According to r2SCAN with HSE06 band edges, a Sn vacancy in In4Sn3O12 (P1) (site 1a at 0.26 0.08 0.54, in the growth that favours it most) (remark: further charges may be stable) has a defect formation energy at the valence band maximum (q = +4) of 2.08 eV, a defect formation energy at the valence band maximum (q = +3) of 2.82 eV, a defect formation energy at the valence band maximum (q = +2) of 3.71 eV, a defect formation energy at the valence band maximum (q = +1) of 4.50 eV, a defect formation energy at the valence band maximum (q = 0) of 6.14 eV and a defect formation energy at the valence band maximum (q = -1) of 8.33 eV.
According to r2SCAN+rVV10 with HSE06 band edges, Mo-site Nb in bulk Janus 3R-molybdenum sulfide selenide (in the growth that favours it most) has a defect formation energy at the valence band maximum (q = 0) of 0.21 eV and a defect formation energy at the valence band maximum (q = -1) of 0.28 eV.
According to r2SCAN with HSE06 band edges, O vacancy in Ga(IO3)3 (P63) (site 6c at 0.05 0.22 0.89, in equilibrium with the phases into which the crystal would decompose) (remark: further charges may be stable) has a defect formation energy at the valence band maximum (q = +2) of -2.26 eV, a defect formation energy at the valence band maximum (q = +1) of -0.52 eV and a defect formation energy at the valence band maximum (q = 0) of 1.17 eV.
According to r2SCAN with HSE06 band edges, the H interstitial in Cu2MgSiS4 (I-42m) (in the growth that favours it most) has a defect formation energy at the valence band maximum (q = +1) of 0.83 eV and a defect formation energy at the valence band maximum (q = -1) of 3.39 eV.
At the r2SCAN with HSE06 band edges level, F-site S in Ag2Zn3F8 (C2/m) (site 4i at 0.1 0 0.67, in the growth that favours it most) (remark: further charges may be stable) shows a defect formation energy at the valence band maximum (q = 0) of 1.63 eV and a defect formation energy at the valence band maximum (q = -1) of 3.68 eV.
According to r2SCAN+rVV10 with HSE06 band edges, interstitial Cu in I-Cu2WS4 (I-42m) (in the growth that favours it most) has a defect formation energy at the valence band maximum (q = +1) of -0.30 eV and a defect formation energy at the valence band maximum (q = 0) of 1.45 eV.
At the r2SCAN+rVV10 with HSE06 band edges level, the Ru interstitial in zinc-blende indium arsenide (in the growth that favours it most) (remark: further charges may be stable) shows a defect formation energy at the valence band maximum (q = +4) of 3.72 eV, a defect formation energy at the valence band maximum (q = +3) of 3.34 eV, a defect formation energy at the valence band maximum (q = +2) of 3.06 eV and a defect formation energy at the valence band maximum (q = +1) of 3.11 eV.
At the r2SCAN with HSE06 band edges level, a Sc vacancy in Y2ScInS6 (R3) (in the growth that favours it most) (remark: further charges may be stable) shows a defect formation energy at the valence band maximum (q = +3) of -0.12 eV, a defect formation energy at the valence band maximum (q = +2) of 0.64 eV, a defect formation energy at the valence band maximum (q = +1) of 1.19 eV, a defect formation energy at the valence band maximum (q = -1) of 3.24 eV and a defect formation energy at the valence band maximum (q = -3) of 5.92 eV.